Simulation summary

Crystal; Space group; Method; Remark; Energy of mixing from HfZrPtS6 and HfZrPtTe6 in the Cm structure [meV/atom]
HfZrPtTe4S2; Cm, no. 8; PET-OMAD-S (machine-learned potential); doubtful: it includes the strain energy of another functional's geometry; 77.54